PBEsol+DMFT predicts that Ta2WVS8 (space group No. 44) has a largest long-lived d-shell local moment in the paramagnetic state of 0.336 μ_B and a maximum short-time (τ = 0) d-shell moment of 1.814 μ_B.
PBEsol+DMFT predicts that Heusler MnCo2Sn has a largest long-lived d-shell local moment in the paramagnetic state of 3.515 μ_B and a maximum short-time (τ = 0) d-shell moment of 3.671 μ_B.
PBEsol+DMFT predicts that v_S⁰ (6-fold site) in Mg6CrS8 (space group No. 225) (30-atom cell) has a largest long-lived d-shell local moment in the paramagnetic state of 3.197 μ_B and a maximum short-time (τ = 0) d-shell moment of 3.400 μ_B.
PBEsol+DMFT predicts that a (100)-oriented slab of CoSe2 (about 9 Å thick, with S for the outermost Se) has a largest long-lived d-shell local moment in the paramagnetic state of 0.400 μ_B, a maximum short-time (τ = 0) d-shell moment of 1.447 μ_B and a m*/m_band of 1.523.